Computed values

RPBE predicts that Mn in place of Si at the coincidence heterointerface of tetragonal MoSi₂(110) and O-terminated trigonal α-quartz SiO₂(0001) (interfacial solute density of one atom per 1.59 nm², 9:7 surface cells in coincidence at 19°, SiO₂ side strained by 4.4% and 4%) (remark: not checked against measurements; an idealized interface, with no sites tried inside the SiO2; the partner has distorted) has a segregation energy from a substitutional site in bulk MoSi2 (negative if bound) (most stable site) of -1.20 eV.
r2SCAN meta-GGA gives tetragonal MoSi₂(110) ∥ 3C-SiC(111) (Si-terminated) coincidence interface with Al on an Mo site (interfacial solute density of one atom per 0.71 nm², 4:9 surface cells in coincidence at 0.1°, SiC side strained by -2% and -2.3%) (remark: not checked against measurements; an idealized interface, with no sites tried inside the SiC) a segregation energy from a substitutional site in bulk MoSi2 (negative if bound) (most stable site) of -2.31 eV.